Computed values

compound, symmetry, lab value, functional, remark, result
CsGaAsH, P3m1, -, DFT-HSE06, -, computed smallest valence-to-conduction band separation at the same k-point 1.74 eV; computed band gap with SOC 1.64 eV
C8H7ClN2, C2/c, -, DFT-HSE06, -, computed smallest valence-to-conduction band separation at the same k-point 4.30 eV; computed band gap with SOC 4.30 eV
C₁₂H₉BrClN₃O₃, Cc, -, r2SCAN+rVV10, -, computed smallest valence-to-conduction band separation at the same k-point 2.54 eV
CsLiCu₂I₄, I222, -, r2SCAN+rVV10, -, computed smallest valence-to-conduction band separation at the same k-point 3.14 eV; computed band gap with SOC 2.78 eV
RbKMnCl₆, P312, -, r2SCAN+U+rVV10, -, computed smallest valence-to-conduction band separation at the same k-point 1.42 eV
Ta₂RuPdSn₂, I-42d, -, DFT-r2SCAN, -, computed smallest valence-to-conduction band separation at the same k-point 1.14 eV; computed band gap with SOC 0.85 eV
C₆H₁₂N₂S₄, C2/m, -, r2SCAN+rVV10, -, computed smallest valence-to-conduction band separation at the same k-point 2.80 eV
LiCa₃SbO₆, R-3c, -, DFT-HSE06, -, computed smallest valence-to-conduction band separation at the same k-point 5.81 eV; computed band gap with SOC 5.48 eV; computed lowest direct energy gap with spin–orbit effects 5.81 eV
Sr₃AlSb₃, Pnma, Sr3AlSb3 (Cmce): band gap = 0.7 eV, DFT-HSE06, -, computed smallest valence-to-conduction band separation at the same k-point 0.75 eV; computed band gap with SOC 0.58 eV; computed lowest direct energy gap with spin–orbit effects 0.58 eV
InGa₂As₃, Cc, -, DFT-HSE06, -, computed smallest valence-to-conduction band separation at the same k-point 1.01 eV; computed band gap with SOC 0.91 eV
BaSi₂P₂, P4₂mc, -, DFT-HSE06, -, computed smallest valence-to-conduction band separation at the same k-point 1.36 eV; computed band gap with SOC 1.34 eV
CsScVI₆, P312, -, DFT-HSE06, -, computed smallest valence-to-conduction band separation at the same k-point 3.06 eV; computed band gap with SOC 2.96 eV
SeS, C2, -, r2SCAN+rVV10, -, computed smallest valence-to-conduction band separation at the same k-point 1.78 eV
Rb₂N₂Te, C2/c, -, r2SCAN+rVV10, -, computed smallest valence-to-conduction band separation at the same k-point 1.97 eV; computed band gap with SOC 1.67 eV
C₈H₁₀O₄, P-1, -, DFT-HSE06, -, computed smallest valence-to-conduction band separation at the same k-point 5.38 eV; computed band gap with SOC 5.37 eV
LuTa₃O₉, Pnma, -, DFT-HSE06, -, computed smallest valence-to-conduction band separation at the same k-point 4.29 eV; computed band gap with SOC 4.26 eV; computed lowest direct energy gap with spin–orbit effects 4.26 eV
Tl₂Ba₂PbCu₂O₈, I4/mmm, -, DFT-r2SCAN, -, computed smallest valence-to-conduction band separation at the same k-point 0.52 eV; computed band gap with SOC 0.11 eV
Na₂AgCeCl₈, P-1, -, DFT-HSE06, -, computed smallest valence-to-conduction band separation at the same k-point 1.64 eV
TlOsOCl₄, C2/m, -, DFT-HSE06, -, computed smallest valence-to-conduction band separation at the same k-point 1.09 eV
Na₃CeCr₂Se₆, C2/m, -, DFT-HSE06, -, computed smallest valence-to-conduction band separation at the same k-point 2.01 eV
Rb₃CdNi₂F₉, P-3m1, -, DFT-HSE06, -, computed smallest valence-to-conduction band separation at the same k-point 6.04 eV
YTiSbO₆, P-31c, -, DFT-HSE06, -, computed smallest valence-to-conduction band separation at the same k-point 4.81 eV; computed band gap with SOC 4.75 eV; computed lowest direct energy gap with spin–orbit effects 4.81 eV
C₁₂H₁₅NO₄, P-1, -, DFT-HSE06, -, computed smallest valence-to-conduction band separation at the same k-point 2.40 eV; computed band gap with SOC 2.35 eV
C₁₃H₂₀O₃, P-1, -, DFT-HSE06, -, computed smallest valence-to-conduction band separation at the same k-point 5.17 eV; computed band gap with SOC 5.11 eV
SbCl3, Pnma, -, DFT-HSE06, -, computed smallest valence-to-conduction band separation at the same k-point 4.56 eV; computed band gap with SOC 4.44 eV; computed lowest direct energy gap with spin–orbit effects 4.49 eV
La5GdN6, P1, -, DFT-HSE06, -, computed smallest valence-to-conduction band separation at the same k-point 1.64 eV
Na₄NiRuO₆, C2, -, r2SCAN+U, -, computed smallest valence-to-conduction band separation at the same k-point 0.58 eV
Ca(XeF₂)₄(AsF₆)₂, P2₁, -, DFT-HSE06, -, computed smallest valence-to-conduction band separation at the same k-point 4.81 eV; computed band gap with SOC 4.57 eV; computed lowest direct energy gap with spin–orbit effects 4.61 eV
MgGaAlO₄, P4₁22, -, DFT-HSE06, -, computed smallest valence-to-conduction band separation at the same k-point 5.87 eV; computed band gap with SOC 5.87 eV
NaPmIn2I6, R3, -, DFT-HSE06, 4f levels left out, computed smallest valence-to-conduction band separation at the same k-point 3.34 eV; computed band gap with SOC 3.17 eV; computed lowest direct energy gap with spin–orbit effects 3.26 eV
C₇H₆FNS, P-1, -, r2SCAN+rVV10, -, computed smallest valence-to-conduction band separation at the same k-point 2.38 eV
thallium(I) tetrafluoroborate, Pnma, -, DFT-HSE06, -, computed smallest valence-to-conduction band separation at the same k-point 6.94 eV; computed band gap with SOC 6.58 eV; computed lowest direct energy gap with spin–orbit effects 6.66 eV